{"compound": "Heusler NbCo2Al", "space_group": "Fm-3m", "experimental value": "saturation moment per atom 0.338 μB (L2_1)", "method": "HSE", "net magnetic moment [μB per atom]": 0.52}
{"compound": "CdNiO2", "space_group": "Pmmm", "method": "LDA+U", "net magnetic moment [μB per atom]": 0.00}
{"compound": "Fe4CoAl2", "space_group": "R-3m", "system": "at 2 GPa", "method": "MS-B86bl", "net magnetic moment [μB per atom]": 1.23}
{"compound": "Fe2CoNiB4", "space_group": "Pm", "system": "Pm order", "method": "TM", "net magnetic moment [μB per atom]": 0.23}
{"compound": "Co5Ni3", "space_group": "Cmmm", "system": "+2.25% uniaxial strain along [100]", "method": "WC", "net magnetic moment [μB per atom]": 1.28}
{"compound": "Sr2Fe3O5", "space_group": "Cmmm", "system": "spins alternating (001) planes", "method": "GGA-PBEsol", "net magnetic moment [μB per atom]": 0.00}
{"compound": "IrPt4Ag3", "space_group": "P3m1", "method": "GGA-PBEsol", "remark": "doubtful", "net magnetic moment [μB per atom]": 0.03}
{"compound": "NdVO3", "space_group": "Pm-3m", "method": "GGA-PBEsol", "remark": "doubtful", "net magnetic moment [μB per atom]": 0.71}
{"compound": "TiCo4Al3", "space_group": "I4/mmm", "system": "at 6 GPa", "method": "GGA-PBEsol", "net magnetic moment [μB per atom]": 0.09}
{"compound": "TbOF", "space_group": "P4/nmm", "method": "GGA-PBEsol", "net magnetic moment [μB per atom]": 2.00}
{"compound": "HfVZr3S10", "space_group": "P3m1", "method": "DFT-LDA", "net magnetic moment [μB per atom]": 0.07}
{"compound": "HfCo6Sn", "space_group": "P4/mmm", "method": "vdW-DF2", "net magnetic moment [μB per atom]": 0.68}
{"compound": "Pd3CoPtNi5", "space_group": "Pm", "system": "-1.5% biaxial strain in the (001) plane", "method": "GGA-PBEsol", "net magnetic moment [μB per atom]": 0.62}
{"compound": "ZnNi5", "space_group": "Cmmm", "system": "-3% uniaxial strain along [100]", "method": "GGA-PBEsol", "net magnetic moment [μB per atom]": 0.31}
{"compound": "karelianite (V2O3)", "method": "r²SCAN", "net magnetic moment [μB per atom]": 0.80}
{"compound": "MnAg5", "space_group": "Cmmm", "method": "DFT-LDA", "net magnetic moment [μB per atom]": 0.70}
{"compound": "MnTe", "space_group": "F-43m", "system": "+1.5% biaxial strain in the (111) plane", "method": "DFT-LDA", "net magnetic moment [μB per atom]": 2.27}
{"compound": "Co5Mo3", "space_group": "P4/mmm", "method": "r2SCAN+rVV10", "net magnetic moment [μB per atom]": 0.57}
{"compound": "In2VF6", "space_group": "C2/m", "system": "spins alternating (010) planes", "method": "GGA-PBEsol", "net magnetic moment [μB per atom]": 0.00}
{"compound": "WRe2S4Se2", "space_group": "P-6m2", "method": "rev-vdW-DF2", "remark": "doubtful", "net magnetic moment [μB per atom]": 0.08}
{"compound": "Co3Pt2PdNi2", "space_group": "Pmmm", "method": "rSCAN", "net magnetic moment [μB per atom]": 1.10}
{"compound": "MnGa2SbO8", "space_group": "Cmmm", "method": "HSE", "net magnetic moment [μB per atom]": 0.17}
{"compound": "CoCu3Al3", "space_group": "R3m", "method": "r²SCAN", "net magnetic moment [μB per atom]": 0.15}
{"compound": "KFeO3", "space_group": "R-3", "method": "TASK", "net magnetic moment [μB per atom]": 0.00}
{"compound": "Mn2Cu3CoO6", "space_group": "C2/m", "method": "r²SCAN", "net magnetic moment [μB per atom]": 0.83}
{"compound": "Ni2CoCuIn2", "space_group": "P3m1", "method": "vdW-DF2", "net magnetic moment [μB per atom]": 0.10}
{"compound": "Co5CuAl4", "space_group": "P4/mmm", "system": "at 10 GPa", "method": "PBEsol+SOC", "net magnetic moment [μB per atom]": 0.00}
{"compound": "rutile VO2", "space_group": "P42/mnm", "system": "-1.2% uniaxial strain along [110]", "method": "GGA-PBEsol", "net magnetic moment [μB per atom]": 0.33}
{"compound": "Hf2VS6", "space_group": "R-3", "system": "-3% biaxial strain in the (0001) plane", "method": "rev-vdW-DF2", "net magnetic moment [μB per atom]": 0.11}
{"compound": "Na2IrF6", "space_group": "P-31m", "method": "DFT-LDA", "net magnetic moment [μB per atom]": 0.11}
{"compound": "NaCrHfO4", "space_group": "Pmc21", "method": "r²SCAN", "net magnetic moment [μB per atom]": 0.43}
{"compound": "Mn2SeTe", "space_group": "Pmmn", "system": "+3% biaxial strain in the (001) plane", "method": "GGA-PBEsol", "remark": "not the ground state", "net magnetic moment [μB per atom]": 2.16}